Compound	Symmetry	System	Theory	Result
Ag₄P₃	P1̄	spin-unpolarized	r2SCAN+rVV10	calculated band-gap energy 0.0 eV
SrHgSb₂O₇	Imma	-	DFT-HSE06	calculated band-gap energy 2.6 eV
Ca₂FeNbO₆	P1	-	DFT-r2SCAN	V/N 12 Å³/atom
Hf2ZrWN6	Pmm2	-	DFT-r2SCAN	formation energy from the elements -1.2 eV/atom
Co₂Ti₃N₃	I4/mmm	-	DFT-r2SCAN	formation energy from the elements -1.4 eV/atom
Ca₄Lu₂Mn₃Al₉	C2	(0 0 1) facet	DFT-r2SCAN	surface formation energy 1.0 J/m²
MnAs₂	Pnnm	-	DFT-PBEsol	G 99 GPa; modulus of elasticity 243 GPa
SrFe₅OsO₁₁	P6₃mc	-	r2SCAN+U	formation energy from the elements -1.8 eV/atom
ordered MnSb₀.₅As₀.₅	P6̄m2	-	DFT-r2SCAN	G 34 GPa; modulus of elasticity 85 GPa
CuAl3As2Se2	P-4m2	-	DFT-r2SCAN	calculated band-gap energy 1.4 eV
YMnNi₄	F4̄3m	-	DFT-r2SCAN	V/N 14 Å³/atom
CoAlB	Pnma	-	DFT-r2SCAN	calculated band-gap energy 0.0 eV
Ba₃Sb₂P₄	P2₁/c	-	DFT-r2SCAN	V/N 31 Å³/atom
Pb₂BiO₆	P3̄	-	DFT-r2SCAN	G 42 GPa; modulus of elasticity 110 GPa
B₂O₂S	P2₁/m	-	r2SCAN+rVV10	V/N 14 Å³/atom
Ag₇Mg₇Fe₃AlO₃F₂₇	P3	-	r2SCAN+U	energy lowering from the most stable collinear to a non-collinear spin structure 18.9 meV per magnetic atom; energy gain of noncollinear order at fixed geometry 21.3 meV per magnetic atom; energy lowering from the most stable planar or collinear to a non-coplanar spin structure 0.0 meV per magnetic atom; energy gain of the lowest magnetic state found (collinear or noncollinear) over the trial's own order 18.9 meV per magnetic atom; angle between the nearest non-collinear spins 120 deg; net magnetic moment per magnetic atom with unconstrained spin directions 0.00 Bohr magnetons
Co2RhBi3	P63/mcm	-	r2SCAN+rVV10	formation energy from the elements 0.1 eV/atom
BiVO3	P21/c	-	r2SCAN+U	energy relative to competing phases 57 meV per atom
La3Th9Sb13Te3	R3	-	r2SCAN+rVV10	formation energy from the elements -1.3 eV/atom
LaRhSiO₅	C2/c	spin-unpolarized	DFT-r2SCAN	ρ_calc 5.91 g/cm^3; cohesion energy 6.12 eV/atom
RbFe(CO₃)₂	R3̄	-	r2SCAN+U	ρ_calc 3.32 g/cm^3; energy relative to competing phases -69 meV per atom
Ni₂MnGeO₆	P1̄	-	r2SCAN+U	ρ_calc 5.93 g/cm^3; energy relative to competing phases 14 meV per atom
TiMoN₂	P6₃/mmc	(101̄3) facet	DFT-r2SCAN	workfunction 3.6 eV
La₂AlWN₅	P4₂/mbc	-	DFT-r2SCAN	ρ_calc 7.74 g/cm^3; energy relative to competing phases 127 meV per atom; cohesion energy 6.15 eV/atom
LaYH4	P4/mmm	-	DFT-HSE06	calculated band-gap energy 0.0 eV
KLiMn₅Cu₂As₅	P4/nmm	-	DFT-r2SCAN	formation energy from the elements -0.5 eV/atom
ReMn₂GeC	P4/mmm	-	DFT-r2SCAN	net spin moment 0.0 μ_B/atom
CaPb2SnPo2Te2	Pmmm	(010) surface	r2SCAN+rVV10	surface formation energy 0.4 J/m²
ScInHfS₅	P1̄	-	r2SCAN+rVV10	net spin moment 0.0 μ_B/atom
Ag3Sn5Bi2	P4/mmm	-	r2SCAN+rVV10	net spin moment 0.0 μ_B/atom
IrAg	P4/nmm	-	PET-MAD, harmonic, on a structure that the potential relaxed and DFT didn't	lowest Γ-point optical phonon frequency from a machine-learned potential (negative if imaginary) 4 1/cm; ω_max(Γ) (MLIP, no LO-TO splitting) 192 1/cm; minimum phonon frequency over cell-doubling q-points with a machine-learned interatomic potential (negative values denote imaginary frequencies) 1 1/cm; frequency of the most unstable phonon mode with a machine-learned interatomic potential (negative, or 0 if all modes are stable) 0 1/cm; maximum phonon frequency (machine-learning potential) 195 1/cm; mean phonon frequency ⟨ω⟩ (MLIP) 115 1/cm
cubic double perovskite Sr₂AlSbO₆	-	-	r2SCAN+rVV10	incompressibility 182 GPa